With r2SCAN+rVV10, we obtain for a 5-atom Al cluster on monolayer MoSe2 (lowest flat-lying form) a shortest Al-Al distance in the cluster of 2.58 Å, a min. distance to a surface selenium atom of 2.50 Å, a Bader charge transfer from the cluster to the support (positive when the cluster loses electrons) of 1.30 e, a cluster net spin magnetic moment from Hirshfeld analysis of 0.3 μB and a cluster–substrate binding energy excluding the relaxation of the detached cluster (positive = bound) of 1.81 eV.
Calculations on Al_2 on clean C54 TiSi2(001) (most stable isomer lying flat on the surface) with r2SCAN+rVV10 (remark: the thin slab distorts; the surface is metastable, as it has a lower form) yield a shortest Al-Al distance in the cluster of 2.62 Å, a min. distance to a surface silicon atom of 2.44 Å, a cluster net spin magnetic moment from Hirshfeld analysis of 0.0 μB and a cluster–substrate binding energy excluding the relaxation of the detached cluster (positive = bound) of 5.74 eV.